Calculated properties

At the DFT-r2SCAN level, BiFeB<sub>2</sub>O<sub>6</sub> (space group R-3, No. 148) (remark: not the ground state) shows a lowest optical phonon at the zone centre (negative if imaginary) of 114.5 cm⁻¹. According to DFT-r2SCAN, WRh2Ni (space group I4/mmm) has a lowest optical phonon at the zone centre (negative if imaginary) of 146.0 cm⁻¹. At the DFT-PBEsol level, CaMgTl<sub>2</sub>BrCl<sub>5</sub> (space group P1, No. 1) (at 4 GPa) shows a lowest optical phonon at the zone centre (negative if imaginary) of 33.35 cm⁻¹, a mean electronic relative permittivity of 4.129 and a long-wavelength refractive index (mean over directions) of 2.032. At the HISS level, Ca4ZnO5 (space group I4) (+3.6% shear strain between [001] and [110]) shows a lowest optical phonon at the zone centre (negative if imaginary) of 101.0 cm⁻¹. At the DFT-r2SCAN level, La3AlC (space group Pm-3m) shows a lowest optical phonon at the zone centre (negative if imaginary) of -257.2 cm⁻¹. At the HISS level, HfNbC<sub>2</sub> (space group P-6m2, No. 187) shows a lowest optical phonon at the zone centre (negative if imaginary) of 213.8 cm⁻¹. According to DFT-r2SCAN, tetragonal Ca2CdWO6 (space group I4/m, No. 87) (at 6 GPa) has a lowest optical phonon at the zone centre (negative if imaginary) of -179.6 cm⁻¹, a mean electronic relative permittivity of 4.452, a long-wavelength refractive index (mean over directions) of 2.110 and a birefringence (extraordinary less ordinary index) of 0.007. At the HSE06+D3 level, IrSF (space group P3m1, No. 156) (at 2 GPa) shows a lowest optical phonon at the zone centre (negative if imaginary) of 263.4 cm⁻¹. At the vdW-DF-C09 level, YPd<sub>2</sub>Ge<sub>2</sub> (space group I4/mmm, No. 139) (+1% uniaxial strain along [100]) shows a lowest optical phonon at the zone centre (negative if imaginary) of 50.40 cm⁻¹. According to DFT-HSE06, MgYZnGe<sub>2</sub> (space group P3m1, No. 156) has a lowest optical phonon at the zone centre (negative if imaginary) of 90.38 cm⁻¹. According to DFT (LDA), WC-type molybdenum monophosphide has a lowest optical phonon at the zone centre (negative if imaginary) of 418.4 cm⁻¹. At the DFT-HSE06 level, YPdRhGe<sub>2</sub> (space group I-4m2, No. 119) shows a lowest optical phonon at the zone centre (negative if imaginary) of 113.8 cm⁻¹.